{"compound": "(001) B20 RhGe surface", "space_group": "P2₁3", "system": "4.8 Å thick film", "method": "GGA-PBE", "remark": "doubtful", "density of states within about 0.2 eV of the Fermi level [states/eV per atom]": 0.386}